Simulation summary

formula; space group; case; method; remark; electron affinity (EA) [eV]
trisilicon tetranitride; -; (0001) surface slab, t ≈ 7 Å, outermost N atoms replaced with As; DFT-PBE; -; 4.15
monoclinic BiSb3Se3Te3; No. 6; 2D slab, 1 layer thick; PBE+D3; doubtful; 4.22
Mg4CdS5; I-4m2; (100) surface, 8.1 Å film; HSE03; -; 3.22
chalcopyrite copper gallium disulfide; -; (1 1 0) face, film 3.8 angstroms in thickness; PBEsol+D3; -; 3.34
rhombohedral ordered In0.4Ga0.6As; No. 160; (11-20) face, film 8.3 angstroms in thickness; optB88-vdW; -; 3.93
monoclinic hafnium trisulphide; No. 11; 2D slab, thickness of 2 layers; DFT-r2SCAN; -; 4.79
c-boron monophosphide; -; (1 1 0) face, film 9.6 angstroms in thickness; r2SCAN+D3(BJ); -; 5.03
wurtzite Si0.5Ge0.5; -; (11-20) face, 7.8 Å thick hydrogen-passivated film; DFT-PBEsol; -; 3.15